B20 CrSi was studied in LAK, where its formation energy equals 0.11 eV per atom. In the lab, CrSi (P213) shows a formation enthalpy of -15 kcal/mol (298 K).
Within r²SCAN, InGa2B2P5 (R3m) (at 1.5 GPa) is found to have a lattice constant a of 3.637 Å, a lattice constant c of 45.72 Å, a density of 4.097 g/cm³, a mean distance to the nearest neighbour of 2.142 Å and a mean distance from the P site to its first shell of neighbours of 2.215 Å.
Fe3Ir4Ga (P4/mmm) was studied in HISS, where its volume equals 13.6 Å³ per atom.
Within GGA-PBEsol, Al₅P₂SbAs₂ (C2, no. 5) is found to have a Vickers hardness (empirical estimate) of 5.922 GPa, a longitudinal speed of sound in a polycrystal of 6.078 km/s, a transverse speed of sound in a polycrystal of 3.400 km/s and an elastic Debye temperature of 396.6 K.
Sc4HfZrCo6 (I4/mmm) was studied in r²SCAN, where its density of states within about 0.4 eV of the Fermi level equals 0.392 states/eV per atom, its spin polarisation near the Fermi level equals 37.47 %, its highest zone-centre vibration of the computed cell equals 292.3 cm⁻¹, its largest spin moment on one atom equals 1.171 μB and its energy of mixing from Sc2ZrCo3 and Sc2HfCo3 in the P4/mmm structure equals 0.445 meV/atom.
Within LDA, LaYIr₂B₂N₂ (P4mm, no. 99) is found to have a density of states within about 0.2 eV of the Fermi level of 0.226 states/eV per atom.
RhIn₂ (I4/mcm, no. 140) was studied in r²SCAN (remark: doubtful; without LO-TO splitting), where its highest zone-center phonon equals 208 cm⁻¹.
Within GGA-PBEsol, trigonal BaSi2 (P-3m1) is found to have a density of states within about 0.4 eV of the Fermi level of 0.369 states/eV per atom.
TaMo₃CN (Imm2, no. 44) was studied in r²SCAN+SOC, where its density of states within about 0.2 eV of the Fermi level equals 0.366 states/eV per atom.
Tl2H2I3Br (Fmm2) (-0.5% biaxial strain in the (001) plane) was studied in LDA, where its energy relative to the unstrained cell equals 0.227 meV/atom and its mean in-plane stress, positive in tension equals -0.190 GPa.
Within EAM (force field), Fe₄Ag₅ (I4/mmm, no. 139) is found to have an elastic constant C44 of 66.42 GPa, a Poisson's ratio (Hill average) of 0.334, a longitudinal speed of sound in a polycrystal of 4.463 km/s, a transverse speed of sound in a polycrystal of 2.227 km/s and an elastic Debye temperature of 301.2 K.
Within GGA-PBEsol, BaMnGe (P4/nmm, no. 129) (ε_biax = -1% in the (100) plane) (remark: doubtful: this method may have relaxed the cell to another structure than the given one; without LO-TO splitting) is found to have a highest zone-center phonon of 278 cm⁻¹.
Within PET-MAD-S 1.6 (machine-learned potential), Mg2Si (P63/mmc) is found to have a formation energy of 0.16 eV per atom. In the lab, Mg2Si (cubic, Fm-3m) shows a formation enthalpy of -63.59 kJ/mol.
In₂SbGaAlAs₅ (Cm, no. 8) was studied in SevenNet-0 (machine-learned potential), where its lowest optical phonon at the zone centre (negative if imaginary) equals 34.53 cm⁻¹.
Within GGA-PBEsol, Cu2CrBr6 (R-3) is found to have a density of states within about 0.2 eV of the Fermi level of 0.786 states/eV per atom, a spin polarisation near the Fermi level of -99.10 % and a largest spin moment on one atom of 3.290 μB.
K2Na2SeTe (P4mm) was studied in GGA-PBEsol, where its shear modulus (Hill average) equals 10.98 GPa, its Young's modulus (Hill average) equals 27.84 GPa, its elastic constant C11 equals 37.36 GPa, its elastic constant C12 equals 6.48 GPa and its elastic constant C13 equals 14.72 GPa.